Simulation summary

rev-vdW-DF2 gives CH3CH(CH2)CH3 adsorbed on Al-terminated θ-CuAl2(001) precovered with 2.7 (Cp) per nm² (1.83 nm² cell) (remark: the layer rearranges into a higher form than its reference, and a lower one may exist) a nearest surface Al distance from adsorbate C of 2.03 Å and a max. C-C bond length (adsorbate) of 1.54 Å.
r²SCAN predicts that the O atom (of those within 4 Å) whose 1s level changes most at interstitial H (charge -1) in amorphous In-Zn-O with In:Zn = 5:1 (remark: such values missed their lab check; a learned potential made the glass; some sites aren't minima in HSE06; some sites include a lasting rearrangement of the glass; most sites probably have a lower form) has a magnitude of the ¹⁷O quadrupole coupling constant C_Q (e²qQ/h), mean of 7 sites bonded to 4 In of 2.84 MHz.